polar o-phase (Pca21) Hf0.5Zr0.5O2(001) with IrAl(110) top and bottom contacts shorted together (8 cation planes thick, ordered alloy, CsCl-type IrAl strained to fit the film, abrupt single-domain model, polarization counted from cubic fluorite, at the interface that the polarization points away from) was studied in r²SCAN+rVV10 (remark: not checked against measurements), where its areal density of contacts from the film's Zr to the electrode's Al equals 5.0 per nm², its shortest length of contacts from the film's Zr to the electrode's Al equals 2.94 Å, its mean length of contacts from the film's Zr to the electrode's Al equals 3.14 Å, its areal density of contacts from the film's Hf to the electrode's Al equals 6.3 per nm², its shortest length of contacts from the film's Hf to the electrode's Al equals 2.97 Å and its mean length of contacts from the film's Hf to the electrode's Al equals 3.24 Å. Within HSE, an O vacancy near the interfaces of Hf0.5Zr0.5O2 over SiO2 on Si(001) (1.8 Å into the amorphous Hf0.5Zr0.5O2 from interface 3, the second interface of SiO2 with Hf0.5Zr0.5O2, at a site bonded to 1 Hf + 1 Si) (remark: one site in one model) is found to have a net spin moment (charge state +1) of 1 μB, a shortest distance across the vacancy, Si-Hf (charge state +1) of 4.42 Å and a largest Hirshfeld spin of one atom, on Hf (charge state +1) of 0.76 μB. The etch step (*Si)2(*SiH)SiH + HCl(g) → (*Si)2(*SiH)SiCl + H2(g) (HCl replacing H) on H-terminated Si(100)-(2×1), one H per dimer atom (surface unit cell of 1.18 nm²) was studied in r²SCAN+rVV10 (remark: not checked against measurements), where its adsorption energy before reaction (negative if bound) equals -0.17 eV, its reaction energy (from the separated reactants to the separated products) equals -0.85 eV, its reaction energy (from the separated reactants to the adsorbed products, before desorption) equals -0.88 eV and its desorption energy of the gaseous product equals 0.03 eV. MoF6 adsorbed on a full inhibitor layer of butylphosphonic acid (bound by BuPO3H2 + OH* → PC4H10O3* + H2O; 5.4 per nm²) on amorphous Al2O3 surface bearing 7.2 OH groups per nm² (A = 1.11 nm², P = 10 Pa) was studied in transition-state theory on HSE06-D3(BJ)//r²SCAN+rVV10 (remark: not checked against measurements; one patch of a glass that a learned potential made; the reference layer relaxed to a lower form; the slab has a lower form; with estimated vibrations), where its log10 of the equilibrium fractional coverage by the intact molecule, ignoring reactions (400 °C) equals -9.5.